DFT results

Calculations on the recoil ejection of HfF5 from the surface of rearranged form of amorphous HfO2 with F, then modified (added HF: 1.7 per nm²) (single trajectory, E_recoil = 10.25 eV, HfF5 with its bridging ligands kicked collectively along the outward normal, 1 Hf–O + 4 F–Hf bonds to the surface, Hf depth 1.84 Å below the top atom, cell area 1.19 nm², 0 K, leaving fragment = kicked atoms + ligands still attached − any lost) with r²SCAN molecular dynamics (remark: may be off, as the trajectory didn't conserve energy well; a learned potential made the glass) yield a kinetic energy of the departing fragment along the surface normal at t = 221.8 fs of 1.05 eV, a kinetic energy of the departing fragment along the surface normal at t = 283.3 fs of 0.72 eV and a kinetic energy of the departing fragment along the surface normal at t = 355.3 fs of 0.57 eV.